Computed values

[DFT-HSE06] tetragonal CrGa3 intermetallic (space group I4/mmm) (remark: not the ground state): computed electronic band gap = 0.00 eV